Simulation summary

Ag₂BeSiSe₄ (I-4); a photodiode's simulation (drift-diffusion, with HSE06's gap and carriers and r²SCAN's spectrum) (remark: for evenly absorbed light, since the calculation absorbs none); photodetector bandwidth: 12.58 GHz; saturation photocurrent per unit area: 4471.7 A/cm²
GeO2 (Fdd2); a photodiode's simulation (drift-diffusion, with HSE06's gap and AMSET on r²SCAN's bands) (remark: for evenly absorbed light, since the calculation absorbs none); photodetector bandwidth: 1.85 GHz; saturation photocurrent per unit area: 726.4 A/cm²
trechmannite (AgAsS₂); a photodiode's simulation (drift-diffusion, with HSE06's gap and AMSET on r²SCAN's bands) (remark: for evenly absorbed light, since the calculation absorbs none); photodetector bandwidth: 2.98 GHz; saturation photocurrent per unit area: 1072.7 A/cm²
Li₈CeO₆ (R-3), wavelength: 210, thickness: 2000, diameter: 80, bias: 5, gap: HSE06, bands: semilocal; a photodiode's simulation (drift-diffusion, with HSE06's gap and AMSET on r²SCAN's bands); photodetector bandwidth: 0.33 GHz; quantum efficiency at a wavelength of 210 nm: 100 %; bandwidth-efficiency product: 0.33 GHz; saturation photocurrent per unit area: 27.5 A/cm²
La₃AsS₆ (Cmc2₁); a photodiode's simulation (drift-diffusion, with HSE06's gap and AMSET on r²SCAN's bands); photodetector bandwidth: 4.45 GHz; bandwidth-efficiency product: 4.44 GHz; saturation photocurrent per unit area: 1068.8 A/cm²
monoclinic ScOF (P2₁/c), wavelength: 193, thickness: 2000, diameter: 50, bias: 3, gap: HSE06, bands: semilocal, electron mobility: 2, hole mobility: 1.5; a photodiode's simulation (drift-diffusion from r²SCAN and HSE06, with an input set by hand) (remark: with an input set by hand; for evenly absorbed light, since the calculation absorbs none); photodetector bandwidth: 0.21 GHz; saturation photocurrent per unit area: 83.3 A/cm²
BaSe3 (P-421m); a photodiode's simulation (drift-diffusion, with HSE06's gap and AMSET on r²SCAN's bands); photodetector bandwidth: 8.50 GHz; bandwidth-efficiency product: 8.50 GHz; saturation photocurrent per unit area: 1475.0 A/cm²; quantum efficiency at a wavelength of 405 nm: 100 %
As₂S₂O₉ (P2₁/c); a photodiode's simulation (drift-diffusion, with HSE06's gap and AMSET on r²SCAN's bands) (remark: for evenly absorbed light, since the calculation absorbs none); photodetector bandwidth: 0.11 GHz; saturation photocurrent per unit area: 23.6 A/cm²
half-Heusler YPdSb, wavelength: 580, thickness: 600, diameter: 10, bias: 0.5, gap: HSE06, bands: semilocal, shift: 0.11; a photodiode's simulation (drift-diffusion from r²SCAN+rVV10 and HSE06, with an input set by hand) (remark: with an input set by hand); photodetector bandwidth: 35.18 GHz; quantum efficiency at a wavelength of 580 nm: 100 %; bandwidth-efficiency product: 35.18 GHz; saturation photocurrent per unit area: 2099.1 A/cm²
KSbSe₂ (P-1); a photodiode's simulation (drift-diffusion, with HSE06's gap and AMSET on r²SCAN's bands) (remark: for evenly absorbed light, since the calculation absorbs none); photodetector bandwidth: 0.06 GHz; saturation photocurrent per unit area: 23.5 A/cm²
Na3VO4 (Pmn21); a photodiode's simulation (drift-diffusion, with HSE06's gap and AMSET on r²SCAN's bands); photodetector bandwidth: 0.04 GHz; bandwidth-efficiency product: 0.04 GHz; saturation photocurrent per unit area: 2.53 A/cm²; quantum efficiency at a wavelength of 193 nm: 100 %
LuScO₃ (P6₃cm); a photodiode's simulation (drift-diffusion, with HSE06's gap and AMSET on r²SCAN's bands); photodetector bandwidth: 2.40 GHz; bandwidth-efficiency product: 2.40 GHz; saturation photocurrent per unit area: 270.0 A/cm²; quantum efficiency at a wavelength of 193 nm: 100 %
Ca₅VN₅ (Pbcm); a photodiode's simulation (drift-diffusion, with HSE06's gap and AMSET on r²SCAN's bands); photodetector bandwidth: 2.03 GHz; bandwidth-efficiency product: 2.03 GHz; saturation photocurrent per unit area: 186.1 A/cm²; quantum efficiency at a wavelength of 355 nm: 100 %
TlGaTe₂ (I4/mcm); a photodiode's simulation (drift-diffusion, with HSE06's gap and AMSET on r²SCAN's bands); photodetector bandwidth: 3.35 GHz; bandwidth-efficiency product: 3.35 GHz; saturation photocurrent per unit area: 465.5 A/cm²
Mg₃SeS₂ (Cc); a photodiode's simulation (drift-diffusion, with HSE06's gap and AMSET on r²SCAN's bands); photodetector bandwidth: 20.17 GHz; bandwidth-efficiency product: 20.17 GHz; saturation photocurrent per unit area: 1330.9 A/cm²; quantum efficiency at a wavelength of 213 nm: 100 %
Cd₄ZnTe₅ (R3m); a photodiode's simulation (drift-diffusion, with HSE06's gap and carriers and r²SCAN's spectrum); photodetector bandwidth: 6.74 GHz; bandwidth-efficiency product: 3.93 GHz; saturation photocurrent per unit area: 1105.5 A/cm²; quantum efficiency at a wavelength of 850 nm: 58 %
pyrite-type SnO2 (Pa-3); a photodiode's simulation (drift-diffusion, with HSE06's gap and AMSET on r²SCAN's bands) (remark: for evenly absorbed light, since the calculation absorbs none); photodetector bandwidth: 4.30 GHz; saturation photocurrent per unit area: 2633.4 A/cm²
CdSbS2Cl (Pnma); a photodiode's simulation (drift-diffusion, with HSE06's gap and carriers and r²SCAN+rVV10's spectrum) (remark: for evenly absorbed light, since the calculation absorbs none); photodetector bandwidth: 1.50 GHz; saturation photocurrent per unit area: 1662.1 A/cm²
Na5ReO6 (C2/m); a photodiode's simulation (drift-diffusion, with HSE06's gap and AMSET on r²SCAN's bands); photodetector bandwidth: 0.17 GHz; bandwidth-efficiency product: 0.17 GHz; saturation photocurrent per unit area: 13.0 A/cm²; quantum efficiency at a wavelength of 248 nm: 100 %
Zn3BeS4 (I-42m), wavelength: 355, thickness: 2000, diameter: 50, bias: 3, gap: HSE06, bands: semilocal; a photodiode's simulation (drift-diffusion, with HSE06's gap and AMSET on r²SCAN's bands) (remark: for evenly absorbed light, since the calculation absorbs none); photodetector bandwidth: 3.59 GHz; saturation photocurrent per unit area: 522.6 A/cm²
PbAl₂S₄ (Cccm); a photodiode's simulation (drift-diffusion, with HSE06's gap and AMSET on r²SCAN's bands); photodetector bandwidth: 0.98 GHz; bandwidth-efficiency product: 0.98 GHz; saturation photocurrent per unit area: 215.6 A/cm²; quantum efficiency at a wavelength of 213 nm: 100 %
orthorhombic MgGeN2 (Pna21); a photodiode's simulation (drift-diffusion, with HSE06's gap and AMSET on r²SCAN's bands) (remark: for evenly absorbed light, since the calculation absorbs none); photodetector bandwidth: 5.44 GHz; saturation photocurrent per unit area: 748.2 A/cm²
MgHfO₃ (R-3), wavelength: 213, thickness: 1200, diameter: 40, bias: 3, gap: HSE06, bands: semilocal, hole mobility: 2; a photodiode's simulation (drift-diffusion from r²SCAN and HSE06, with an input set by hand) (remark: with an input set by hand; for evenly absorbed light, since the calculation absorbs none); photodetector bandwidth: 0.83 GHz; saturation photocurrent per unit area: 531.4 A/cm²
Mg₂SnSiP₄ (I-4); a photodiode's simulation (drift-diffusion, with HSE06's gap and AMSET on r²SCAN's bands); photodetector bandwidth: 14.30 GHz; bandwidth-efficiency product: 14.30 GHz; saturation photocurrent per unit area: 1157.5 A/cm²; quantum efficiency at a wavelength of 213 nm: 100 %
BaY₂Si₃O₁₀ (P2₁/m); a photodiode's simulation (drift-diffusion, with HSE06's gap and AMSET on r²SCAN's bands) (remark: for evenly absorbed light, since the calculation absorbs none); photodetector bandwidth: 0.11 GHz; saturation photocurrent per unit area: 30.5 A/cm²
Ag₆Si₂O₇ (P2/c); a photodiode's simulation (drift-diffusion, with HSE06's gap and AMSET on r²SCAN's bands); photodetector bandwidth: 1.10 GHz; bandwidth-efficiency product: 1.10 GHz; saturation photocurrent per unit area: 55.5 A/cm²; quantum efficiency at a wavelength of 355 nm: 100 %
Hg3HfSe2Cl6 (P21/c); a photodiode's simulation (drift-diffusion, with HSE06's gap and AMSET on r²SCAN's bands); photodetector bandwidth: 1.02 GHz; bandwidth-efficiency product: 1.02 GHz; saturation photocurrent per unit area: 135.2 A/cm²; quantum efficiency at a wavelength of 266 nm: 100 %
La₂GaN₃ (C2/c); a photodiode's simulation (drift-diffusion, with HSE06's gap and carriers and r²SCAN's spectrum) (remark: for evenly absorbed light, since the calculation absorbs none); photodetector bandwidth: 12.49 GHz; saturation photocurrent per unit area: 19682.0 A/cm²
Pb3Zn2O8 (C2/m); a photodiode's simulation (drift-diffusion, with HSE06's gap and AMSET on r²SCAN's bands); photodetector bandwidth: 9.13 GHz; bandwidth-efficiency product: 9.13 GHz; saturation photocurrent per unit area: 782.5 A/cm²; quantum efficiency at a wavelength of 355 nm: 100 %
ThRu₂P₂ (Pnma); a photodiode's simulation (drift-diffusion, with HSE06's gap and AMSET on r²SCAN's bands); photodetector bandwidth: 2.47 GHz; bandwidth-efficiency product: 2.47 GHz; saturation photocurrent per unit area: 520.7 A/cm²; quantum efficiency at a wavelength of 670 nm: 100 %
MgHgZn₂S₄ (I-4), wavelength: 355, thickness: 2000, diameter: 50, bias: 3, gap: HSE06, bands: semilocal; a photodiode's simulation (drift-diffusion, with HSE06's gap and AMSET on r²SCAN's bands); photodetector bandwidth: 6.63 GHz; quantum efficiency at a wavelength of 355 nm: 100 %; bandwidth-efficiency product: 6.63 GHz; saturation photocurrent per unit area: 357.1 A/cm²
Ca₂Al₂O₅ (Ima2); a photodiode's simulation (drift-diffusion, with HSE06's gap and AMSET on r²SCAN's bands); photodetector bandwidth: 5.53 GHz; bandwidth-efficiency product: 5.53 GHz; saturation photocurrent per unit area: 602.8 A/cm²; quantum efficiency at a wavelength of 193 nm: 100 %